At the DFT (PBE) level, hexagonal GdCuSn [P6_3mc, no. 186] (ε_[1-100] = +2%, uniaxial) shows a magnetic moment of 2.35 μB/atom.